First-principles data

NiAuIn4 (P4/mmm), (101) surface, 11.0 Å film / DFT-PBEsol / E$_{surf}$ 0.88 J/m2
(0 1 0) Ge$_{3}$O$_{4}$ surface (Pbam), 12.5 Å thin film / DFT-HSE06 / E$_{surf}$ 0.32 J/m2
In$_{2}$NiPd$_{9}$ (P4/mmm), Ag substituting for Pd (site 3 of 4), 1 in every 18 substituted / DFT-PBEsol (remark: doubtful) / spin polarization P close to the Fermi level -15.30 % / total magnetic moment per cell 1.809 μB / largest local spin magnetic moment μ$_{spin}$ 0.465 μB
beta-W-type InNb$_{3}$, Ir substituting for In, 1 in every 8 substituted / mBEEF / density of electronic states g(E) within roughly 0.4 eV on either side of the Fermi level 1.144 states/eV per atom
ZnCd$_{5}$S$_{4}$Se$_{2}$ (Cm), neutral vacant Cd site (site 2 of 5), supercell size: 24 atoms, reference: pure elements / DFT-HSE06 (remark: doubtful: it includes the strain energy of another functional's geometry) / defect formation enthalpy ΔH$_{f}$ 4.42 eV
Pt$_{2}$MgCa$_{2}$, (100)-oriented film, thickness t ≈ 9 Å / HISS / calculated band gap 0.00 eV
Mn$_{6}$MoTi$_{5}$ (Immm) / PET-OMat-S (machine-learned potential) / Voigt–Reuss–Hill shear modulus 69.18 GPa / Young's modulus (Voigt–Reuss–Hill average) 183.6 GPa / Voigt-Reuss-Hill Poisson ratio ν$_{VRH}$ 0.327 / longitudinal wave velocity of the polycrystalline aggregate 6.213 km/s / transverse wave speed c$_{T}$ in a polycrystalline solid 3.152 km/s / Θ$_{D}$ (elastic) 444.9 K
CaAg3Ga3 (P21/m), (010) surface, 8.7 Å film / OFR2 / density of electronic states g(E) within roughly 0.2 eV on either side of the Fermi level 0.424 states/eV per atom